First-principles data

According to DFT (PBEsol), the (110) surface of ZnMg₅ in P4/mmm (thickness t = 4.5 Å) has a density of states N(E) averaged over approximately EF ± 0.2 eV of 0.646 states/eV per atom. According to hybrid DFT (HSE06), the (112̄0) surface of CuAgSr in P6̄m2 (thickness t = 11.2 Å) has a density of states N(E) averaged over approximately EF ± 0.2 eV of 0.359 states/eV per atom. At the DFT (r2SCAN) level, a (0001) slab of Co₃Cr (ca. 8 Å thick) (remark: doubtful: the cells may be in different spin or electronic states, so their differences needn't come from the stated change) shows a density of states N(E) averaged over approximately EF ± 0.2 eV of 0.903 states/eV per atom, a spin polarisation in the vicinity of the Fermi level of -39.99 % and a maximum atom-resolved spin moment of 2.663 Bohr magnetons. At the hybrid DFT (HSE06) level, the (100) surface of YbCu2Si2 in I4/mmm (7.8 Å film) shows a density of states N(E) averaged over approximately EF ± 0.2 eV of 0.289 states/eV per atom. At the mBEEF level, the (100) surface of NbSe₄ in P4/mcc (thickness t = 11.8 Å) shows a density of states N(E) averaged over approximately EF ± 0.2 eV of 0.397 states/eV per atom. According to HISS, the (110) surface of NbMo in Fd-3m (9.0 Å film) (remark: doubtful) has a density of states N(E) averaged over approximately EF ± 0.2 eV of 0.687 states/eV per atom. At the mBEEF level, the (010) surface of La5Sn2Ge in Pbam (6.3 Å film) shows a density of states N(E) averaged over approximately EF ± 0.2 eV of 1.155 states/eV per atom. According to hybrid DFT (HSE06), the (101) surface of Mo₅W₂ in I4/mmm (thickness t = 9.3 Å) (remark: doubtful) has a density of states N(E) averaged over approximately EF ± 0.2 eV of 0.554 states/eV per atom. According to DFT (PBEsol), a (101) slab of Co₂BaSi₂ (roughly 11 angstroms thick, using the ordered phase's crystallographic axes) has a density of states N(E) averaged over approximately EF ± 0.2 eV of 0.518 states/eV per atom. According to hybrid DFT (HSE06), the (100) surface of CaAu4Cd2 in I4/mmm (7.1 Å film) (remark: doubtful) has a density of states N(E) averaged over approximately EF ± 0.2 eV of 0.297 states/eV per atom. According to DFT (r2SCAN), Ag₂Pt₇ in P3̄1m has a density of states N(E) averaged over approximately EF ± 0.2 eV of 1.070 states/eV per atom. According to N12, the (100) surface of Al₄RhLa₂Ge₂ in I4/mmm (thickness t = 8.5 Å) has a density of states N(E) averaged over approximately EF ± 0.2 eV of 0.610 states/eV per atom.